When the (1 1 0) facet of zincblende gallium nitride (film thickness 9.7 Å) is calculated with hybrid DFT (HSE06), the theoretical band-gap energy is 2.6 eV. Experimentally, bulk GaN (zincblende, F-43m) has a band gap of 3.27 eV (direct).

We ran DFT-PBE on the (0 1 0) facet of orthorhombic IrPtO₄ (Cmmm, no. 65) (film thickness 9.7 Å) and found that its average DOS within approximately ±0.2 eV of the Fermi level is 0.603 states/eV per atom.

When a neutral vacancy on the Ge sublattice in tetragonal GeSi₇ (I4̄2m, no. 121) (32-atom supercell, Ge-rich conditions) is calculated with DFT-PBEsol (remark: doubtful: it includes the strain energy of another functional's geometry), the formation enthalpy is 3.5 eV.

When the (0 0 1) facet of rutile molybdenum dioxide (P4₂/mnm, no. 136) (film thickness 8.0 Å) is calculated with DFT-PBE, the mean NN distance is 1.917 angstrom, the z_max − z_min of the slab's atomic positions is 6.007 angstrom and the smallest interatomic separation is 1.889 angstrom.

When the (112̄0) facet of CuPt-ordered AlGaAs₂ (R3m, no. 160) (film thickness 8.0 Å) is calculated with DFT-PBEsol, the mean NN distance is 2.445 angstrom, the z_max − z_min of the slab's atomic positions is 6.556 angstrom and the smallest interatomic separation is 2.430 angstrom.

When the (100) surface of BeCdSn2P4 (I-4) (5.7 Å film) is calculated with PBE+D3, the theoretical band-gap energy is 1.0 eV.

When trigonal TiTa₃Al₂C₂ (P3m1, no. 156) is calculated with DFT (r2SCAN), the lattice parameter a is 3.067 angstrom and the cell length c is 13.91 angstrom.

When MoW2O9 (Cmmm) is calculated with DFT (LDA) (remark: doubtful: the gap is so narrow that the bands may be inverted), the direction-averaged hole mass m_h (harmonic mean) is 1.890 m_0.